{"compound": "hexagonal Hf3IrCu2Al3", "space_group": "P-62m, no. 189", "system": "(10-10)-oriented surface, outermost layer Hf, subsurface Cu", "method": "r2SCAN meta-GGA", "γ_surf [J/m^2]": 2.28}